Crystal; Symmetry; System; Functional; AMSET input high-frequency relative permittivity
tetragonal Ag2ZnGeTe4; I-4; temperature: 900, bands: hse06, carriers: holes, doping: 19; perturbation theory (r2SCAN); 11.8
trigonal InGeTe3; P-31m; -; perturbation theory (r2SCAN); 11.8
monoclinic HgTe6 (mercury telluride); C2; temperature: 300, bands: hse06, carriers: holes, doping: 19; perturbation theory (r2SCAN); 25.4
tetragonal Cu2BeSnTe4 (copper beryllium tin telluride); I-4; -; perturbation theory (r2SCAN); 13.2
rhombohedral TlBiTe2 (thallium bismuth telluride); R3m; temperature: 300, bands: hse06, carriers: holes, doping: 19; perturbation theory (r2SCAN); 17.4
cubic Au3TaTe4 (gold tantalum telluride); P-43m; temperature: 600, bands: hse06, carriers: electrons, doping: 19; perturbation theory (r2SCAN); 9.6
tetragonal AuAlSnTe4 (gold aluminum tin telluride); I-4; temperature: 600, bands: hse06, carriers: holes, doping: 19; perturbation theory (r2SCAN); 11.4
orthorhombic LiGa6Si (lithium gallium silicide); Imm2; -; perturbation theory (r2SCAN); 17.9
monoclinic ZnAu2O4 (zinc gold oxide); C2/m; temperature: 900, bands: hse06, carriers: electrons, doping: 19; perturbation theory (r2SCAN); 7.0
trigonal BiInSnGeTe6; P-3; temperature: 900, bands: hse06, carriers: electrons, doping: 19; perturbation theory (r2SCAN); 13.8
CdGeO3 perovskite; Pnma; temperature: 300, bands: hse06, carriers: electrons, doping: 19; perturbation theory (r2SCAN); 4.6
orthorhombic Sb2Te3; Pnma; temperature: 600, bands: hse06, carriers: electrons, doping: 19; perturbation theory (r2SCAN); 24.7